DFT results

Q: What does r²SCAN give for a (1 0 0)-oriented surface of bcc Al (outermost layer Al, subsurface Al)?
A: The directionally averaged tensile surface stress is 2.1 N/m.

Q: What does r²SCAN give for the (100) surface of CoPd8 (I4/mmm) (ending in 3 Pd over CoPd2)?
A: The μ_loc (topmost Pd atoms) is 0.35 μ_B and the μ_loc (topmost Co atoms) is 2.41 μ_B.

Task: estimate the HSE06 result for a Fe–B defect pair (Fe(i)–B(Si)) in diamond cubic Si (Fd-3m, No. 227) (remark: shallow levels aren't counted).
Answer: highest stable q 1 e and lowest stable net charge 0 e

Q: What does HSE06 give for a (1 0 0)-oriented surface of cubic antiperovskite Ca3SnO (outermost layer half a layer of Ca2O, subsurface CaSn, from the bulk band edges) (remark: The ionisation energy lies outside the usual range, so it may be wrong)?
A: The ionization energy is 1.6 eV.

Task: estimate the r²SCAN result for a (0 0 1)-oriented surface of Sr2CoScPO3 (P4/nmm, No. 129) (outermost layer O, subsurface Sr).
Answer: directionally averaged tensile surface stress 1.6 N/m

Q: What does r²SCAN+rVV10 give for Ba2CuAu (R3m, No. 160)?
A: The lattice strain on going from bulk to free-standing monolayer is -0.3 %, the centre-to-centre layer separation in the crystal is 8.20 Å and the distance of closest approach between atoms of different layers is 4.87 Å.

Task: estimate the DD-RSH-CAM result for a vacant N site (Va(N)) in Hf2(CN2)N2 (P-3m1, No. 164) (2d position, fractional coordinates 1/3, 2/3, 0.61) (remark: further charges may be stable).
Answer: (-1/-3) transition level above the valence band 3.74 eV and (-1/-3) transition level below the conduction band 0.25 eV

Q: What does r²SCAN with HSE06 band edges give for Co vacancy in YCo3O6 (C2/m) (site 2d at 0 0.5 0.5) (remark: further charges may be stable)?
A: The PL FWHM (300 K, electron capture, initial charge 0) is 0.32 eV.

Task: estimate the r²SCAN with HSE06 band edges result for Al replacing Zr (Al(Zr)) in SrZrO3 (Pnma, No. 62) (in the growth environment that most promotes this defect) (remark: further charges may be stable).
Answer: formation energy at the VBM for charge state +2 -0.14 eV, formation energy at the VBM for charge state +1 0.87 eV, formation energy at the VBM for charge state 0 1.73 eV and formation energy at the VBM for charge state -1 2.86 eV

Q: What does HSE06 give for Mg on Si's site next to interstitial Li in alpha-quartz SiO2 (P3221)?
A: The binding energy Eb for Fermi energy at mid-gap (positive if bound) is 2.75 eV.

Task: estimate the r²SCAN result for a (01-12)-oriented surface of LiFe6Ge4 (R-3m, No. 166) (outermost layer half a layer of Li, subsurface Fe).
Answer: directionally averaged tensile surface stress 1.5 N/m

Task: estimate the r²SCAN+rVV10 with HSE06 band edges result for a native vanadium interstitial in V2O5 (C2/m, No. 12) (remark: further charges may be stable).
Answer: PL FWHM (300 K, electron capture, initial charge +4) 0.39 eV

Task: estimate the r²SCAN+U result for the (010) surface of MnNbO4 (C2/m) (ending in MnNbO4 over MnNbO4).
Answer: directionally averaged tensile surface stress 2.9 N/m

Task: estimate the PBE0 result for a F–Al defect pair (F(O)–Al(Y)) in cubic Y2O3 (Ia-3, No. 206).
Answer: binding energy Eb for Al(Y)^{+1} + F(O)^{+1} ⇌ (Al(Y)-F(O))^{+2} (positive if bound) 0.30 eV, binding energy Eb for Al(Y)^{0} + F(O)^{+1} ⇌ (Al(Y)-F(O))^{+1} (positive if bound) 0.53 eV, binding energy Eb for Al(Y)^{0} + F(O)^{0} ⇌ (Al(Y)-F(O))^{0} (positive if bound) 0.62 eV and binding energy Eb for Al(Y)^{0} + F(O)^{-1} ⇌ (Al(Y)-F(O))^{-1} (positive if bound) 0.65 eV

Q: What does r²SCAN with HSE06 band edges give for a native O interstitial (O(i)) in BaZr(BO3)2 (R-3, No. 148) (in the growth environment that most promotes this defect) (remark: further charges may be stable)?
A: The midgap formation energy is 0.74 eV.

Task: estimate the r²SCAN+U result for a (0 1 0)-oriented surface of double perovskite NiMnSc2O6 (outermost layer O, subsurface O and Sc, from the bulk band edges).
Answer: conduction band minimum below the vacuum level 4.2 eV